DFT results

With r2SCAN, we obtain for Ga3 Ru1 Tm1 (#221) a reflectivity at 450 nm of 50 %, a reflectivity at 550 nm of 54 %, a reflectivity at 633 nm of 57 % and a reflectivity at 650 nm of 57 %.
With r2SCAN+rVV10, we obtain for Cl5 K2 Pr1 (#62) an elastic constant C11 of 32.9 GPa, an elastic constant C12 of 17.4 GPa, an elastic constant C13 of 10.9 GPa, an elastic constant C22 of 52.5 GPa, an elastic constant C23 of 20.5 GPa and an elastic constant C33 of 39.6 GPa.
Calculations on N1 Pt1 V1 Zr2 (#123) with r2SCAN yield an occupation n_2p per N atom of 4.1 and a centre of gravity of the occupied N 2p states with respect to the Fermi energy of -5.29 eV.
With HSE06, we obtain for Y2MoO4(SeO3)2 (P-1) a theoretical electronic band gap of 4.42 eV.
Calculations on Cs3 Ge2 O11 U2 (#14) with r2SCAN+U yield a mean Bader effective charge QB of Cs of 0.89 e, a mean Bader effective charge QB of U of 2.98 e, a mean Bader effective charge QB of Ge of 2.45 e and a mean Bader effective charge QB of O of -1.23 e.
With r2SCAN, we obtain for Au1 Co3 Si6 (#166) an elastic constant C11 of 243 GPa, an elastic constant C12 of 155 GPa, an elastic constant C13 of 85.8 GPa, an elastic constant C33 of 370 GPa, an elastic constant C44 of 27.6 GPa and an elastic constant C14 of -2.0 GPa.
With r2SCAN, we obtain for Ge1 Pt4 Sb3 Sr2 (#115) an Im ε_inter at ħω = 0.5 eV of 57, an Im ε_inter at ħω = 0.75 eV of 36, an Im ε_inter at ħω = 1 eV of 26, an Im ε_inter at ħω = 1.25 eV of 20, an Im ε_inter at ħω = 1.5 eV of 17 and an Im ε_inter at ħω = 2 eV of 12.
With r2SCAN, we obtain for C1 Co1 Mg1 Y2 (#123) a maximum ρλ over the transport axes of 27.4 ×10⁻¹⁶ Ω m².